- Be2HgZnSeTe3 in #25: r²SCAN longitudinal speed of sound in a polycrystal 3.906 km/s, transverse speed of sound in a polycrystal 2.154 km/s, elastic Debye temperature 242.8 K
- BaSrCa2Zn2N4 in #38: HISS longitudinal speed of sound in a polycrystal 5.231 km/s, transverse speed of sound in a polycrystal 2.788 km/s, elastic Debye temperature 350.1 K
- In6Al2PtO8 in Fm-3m: r²SCAN longitudinal speed of sound in a polycrystal 5.683 km/s, transverse speed of sound in a polycrystal 2.965 km/s, elastic Debye temperature 405.1 K
- Ti-Nb-Rh-In compound TiNbRh6In4 in #139: GGA-PBEsol longitudinal speed of sound in a polycrystal 4.479 km/s, transverse speed of sound in a polycrystal 1.801 km/s, elastic Debye temperature 240.9 K